Computed values

[PBEsol] monoclinic Ti2Nb2C3 (space group #12): formation energy = -0.79 eV/atom
[HSE12] monoclinic WCo4Rh4 (space group #8), biaxial ε∥ = +2%, (100) plane (remark: doubtful: the run may have ended in a false, metastable or unconverged electronic or spin state): magnetic moment = 1.06 μB/atom
[LDA] rhombohedral Sb2Te3 (space group #166), biaxial ε∥ = -0.75%, (10-10) plane: density of states within about 0.2 eV of the Fermi level = 0.290 states/eV per atom
[HSE06] tetragonal IrPtNi4Al6 (space group #107): density of states within about 0.4 eV of the Fermi level = 0.280 states/eV per atom
[r²SCAN] triclinic MgIn2SnAs4 (space group #1): calculated band gap = 0.31 eV
[PBEsol] orthorhombic Mn2C (space group #58), uniaxially strained by +1.6% along [010]: magnetic moment = 1.03 μB/atom
[mTASK] triclinic C6H8B2O4 (space group #2), biaxial ε∥ = -1.2%, (010) plane (remark: doubtful): electron effective mass = 2.16 m_e
[r²SCAN] tetragonal ordered Mo0.125W0.875 (space group #123): density = 18.01 g/cm³, mean distance to the nearest neighbour = 2.745 Å, lattice constant a = 4.485 Å, lattice constant c = 6.341 Å, mean distance from the Mo site to its 8 nearest neighbours = 2.745 Å
[r²SCAN] orthorhombic InPtSi (space group #62): volume = 17.8 Å³/atom
[r2SCAN+rVV10] trigonal TiNbSe2Te2 (space group #156), using the HfNbSe2Te2 cell parameters: mean distance to the nearest neighbour = 2.665 Å, mean distance from the Ti site to its 6 nearest neighbours = 2.676 Å
[HSE06] orthorhombic Al8N7As (space group #42) (remark: doubtful): hole mass (harmonic mean over directions) = 0.644 m_e
[evGW@r2SCAN] orthorhombic SnBr2 (space group #62), uniaxially strained by +3% along [001]: calculated band gap = 3.79 eV [lab value: unstrained SnBr2 (Pnma): band gap 3.4 eV]